## ferroelectric Pca2_1 Hf<sub>0.5</sub>Zr<sub>0.5</sub>O<sub>2</sub>(001) film sandwiched between Ti-terminated TiN(111) electrodes under short-circuit conditions, 8 cation planes thick, ordered alloy, rock-salt TiN strained to fit the film, abrupt single-domain model, polarization counted from cubic fluorite, with Mo in place of the metal of the electrode's first plane at its top interface, at the top electrode
r2SCAN+rVV10 results
remark: this method missed its lab check; includes any change in the interface's bonding
ΔΦ<sub>B</sub> for electrons (P away from electrode − P toward electrode): -0.58 eV
effective screening length λ<sub>eff</sub>: -0.048 Å

## shorted metal-ferroelectric-metal structure of Pca2_1 Hf<sub>0.5</sub>Zr<sub>0.5</sub>O<sub>2</sub>(001) with W(110) as top and bottom electrodes, 8 cation planes thick, ordered alloy, bcc W strained to fit the film, abrupt single-domain model, polarization counted from cubic fluorite, with Sr in place of all the outermost cations and 1 O removed for each outermost cation at its top interface, at the top electrode
r2SCAN+rVV10 results
remark: this method missed its lab check; includes any change in the interface's bonding
ΔΦ<sub>B</sub> for electrons (P away from electrode − P toward electrode): -1.53 eV
effective screening length λ<sub>eff</sub>: -0.102 Å